Simulation summary

Within transition-state theory on r²SCAN+rVV10, H2O adsorbed on a full inhibitor layer of butyltrihydroxysilane (bound by Si(nBu)(OH)3 + OH* → SiC4H11O3* + H2O; 4.2 per nm²) on amorphous HfO2 surface bearing 6.7 OH groups per nm² (at a gas pressure of 10 Pa, in a 1.19 nm² simulation cell) (remark: this method missed its lab check on layers' densities and losses; one patch of a glass that a learned potential made; the reference surface relaxed to a lower form) is found to have a log10 of the equilibrium fractional coverage by the intact molecule, ignoring reactions (250 °C) of -4.2.